## germanium (100) surface, initially bare with p(2×2) buckled dimers, with 18.8 × 10¹⁴ O atoms/cm² adsorbed, removal of one surface atom as GeO(g), cell area 1.28 nm²
rev-vdW-DF2//r²SCAN+rVV10 results
remark: not checked against measurements; a rebuilt layer, which a real surface needn't reach; an upper bound
removal energy at the easiest site found, with any ligands taken from the surface: 3.12 eV

## gas-phase dissociative ionization e⁻ + SiH3CH2SiH2Me → SiH3CHSiH2CH3 + H⁺ + 2 e⁻, parent molecule: 1,3-disilabutane
ωB97M-V//ωB97X-D3(BJ) results
remark: not checked against measurements
thermochemical threshold at 0 K: 17.65 eV

## gas-phase reaction Ta(OH)4 → Ta(OH)3 + OH
ωB97M-V//PBE0-D3(BJ) results
remark: not checked against measurements
bond dissociation enthalpy, ΔH_298: 425.9 kJ/mol
ΔGr at 298 K and 1 bar: 383 kJ/mol
ΔGr at 500 K and 1 bar: 354 kJ/mol
ΔGr at 700 K and 1 bar: 325 kJ/mol

## the reaction BHOC(CH3)(CHC(CH3)(O))* → acac* + BH* on Ir(111), acac: acetylacetonate
r²SCAN+rVV10//rev-vdW-DF2 results
remark: not checked against measurements
ΔE of reaction with adsorbates at infinite separation: -0.02 eV

## gaseous MnBr(CO)5⁺, doublet, cation of: bromopentacarbonylmanganese
ωB97X-D3(BJ) results
remark: a ground state's spin is unsure
net Hirshfeld charge on the Mn atom: 0.07 e
net Hirshfeld charge on the Br atom: -0.04 e
Hirshfeld q_min(CO ligand): 0.19 e
highest Hirshfeld charge on any carbonyl ligand: 0.22 e
Hirshfeld spin density on Mn: 0.86
Hirshfeld spin density on Br: 0.15

## the reaction Ni(dmap)2(g) + 2 SiH4(g) → NiSi2(s) + 2 CH3N(CH3)CH2C(CH3)O(g) + 5 H2(g), dmap: 1-dimethylamino-2-propoxide
rev-vdW-DF2 results
remark: this method missed its lab check, putting depositions too far uphill
E_elec(products) − E_elec(reactants): -0.41 eV
reaction free energy at 200 °C with each gas at 1 bar: -3.69 eV
reaction free energy at 300 °C with each gas at 1 bar: -4.27 eV
reaction free energy at 400 °C with each gas at 1 bar: -4.87 eV

## Al vacancy on Al-terminated L12 Al3Lu(110), most stable bulk-truncated termination
r2SCAN results
remark: not checked against measurements; this ideal face wouldn't be stable in equilibrium
harmonic TST attempt frequency for the [001] hop: 5.1 THz
imaginary frequency at the top of the migration barrier along [001], given as a positive number: 1.3 THz

## bare W(110) surface, trichloro(cyclopentadienyl)hafnium adsorbed on a full inhibitor layer of bis(dimethylamino)dimethylsilane (bound by SiMe2(NMe2)2 → SiC4H12N* + C2H6N*; 1.3 per nm²), less one molecule per cell,, supercell area of 1.48 nm²
transition-state theory on r²SCAN+rVV10 results
remark: not checked against measurements; the inhibitors move aside, over an unknown barrier; with estimated vibrations
activation energy for molecular desorption from the Arrhenius equation at 250 °C: 2.25 eV
log10 of the attempt frequency for molecular desorption in s⁻¹ at 250 °C: 18.7
150 °C rate constant for desorption as the intact molecule, as log10(k/s⁻¹): -8.2
250 °C rate constant for desorption as the intact molecule, as log10(k/s⁻¹): -3.0
350 °C rate constant for desorption as the intact molecule, as log10(k/s⁻¹): 0.4

## AlN [P63mc], periodically ordered alloy containing 1 Sn_Al per 8 Al lattice sites, B4 parent lattice, cell formula Al7SnN8, cell symmetry P3m1, total charge 0, shear plane (10-10), shear direction [-12-10], all other stresses zero
PBEsol results
remark: not checked against measurements; earlier instabilities weren't tested
ideal shear strength τ_max (first peak of true stress vs. strain): 15.2 GPa
engineering shear strain at peak shear stress: 24.5 %
Δτ_ideal/τ_ideal(pure host): -9.6 %

## SiO2 on (001) silicon (model 2), Si atom (bonded to 1 O at 1.66 Å, 1 N at 1.70 Å and 2 Si at 2.35 to 2.37 Å; bonded to the added N; 2.7 Å into the Si from the interface) at a regular Si-Si bond with added NH (charge 0; 1.4 Å into the Si from the interface) in a stack
PBEsol ΔSCF on HSE06 geometries results
remark: atoms' shifts narrowly missed their lab check; one small model of the interface; the frozen core made Si's shifts 12% too large in test molecules
XPS binding-energy shift of Si 2p from the same atom's defect-free value: 0.31 eV
ΔEB^initial(Si 2p) vs. the same atom without the defect: -0.06 eV
core-hole screening contribution to the Si 2p shift with respect to the same atom in the absence of the defect: 0.37 eV

## amorphous InGaZnO_x (In/Ga/Zn molar ratio 1/1/4), O atom (bonded to 1 In and 3 Zn at 1.99 to 2.15 Å), quenched, defect-free, sample ID 1
HSE06 on r²SCAN geometries results
remark: such values missed their lab check; a learned potential made the glass; the sign means little, as η is near 1
¹⁷O NMR quadrupolar coupling parameter C_Q: -1.90 MHz

## polar dissociation of an isolated CHF2CN molecule to CF2CN⁺ and H⁻ by electron impact, parent molecule: difluoroacetonitrile
CCSD(T)//ωB97X-D3(BJ) results
remark: not checked against measurements
thermochemical threshold at 0 K: 12.90 eV